| crystal | system | functional | remark | result |
|---|---|---|---|---|
| single Hf atom adsorbed on Cu(110) | - | r2SCAN+rVV10 | the adatom is metastable, as it's lower once it enters or rearranges the surface; the adatom is partly embedded, or the surface buckles under it | energy change upon incorporation by exchange with a surface atom -0.663 eV |
| TiN(111), with a full layer of NH in the places of the next N | Zn atom (in C2H5Zn; bonded to C, and to 3 N of the surface) of the adsorbed product of the step N-H* + ZnEt2 → N-ZnEt* + C2H6, coverage 1.08 per nm² | r2SCAN ΔSCF on r2SCAN+rVV10 geometries | not checked against measurements; an idealized termination; the product may have lower forms | initial-state part of the Zn 2p3/2 shift (relative to Zn bonded to 2 C in gaseous ZnEt2, after adding the adsorbate-free surface's work function) -1.84 eV |